Computed values

tetragonal AgCu2PSe4 (#121) | DFT-r2SCAN | density 5.55 g/cc | energy above the lowest-energy combination of other phases 0 meV atom⁻¹ | E_coh per atom 3.21 eV/atom
cubic ZrIrBi (#216) | DFT-r2SCAN | density 12.23 g/cc | energy above the lowest-energy combination of other phases -140 meV atom⁻¹ | E_coh per atom 5.82 eV/atom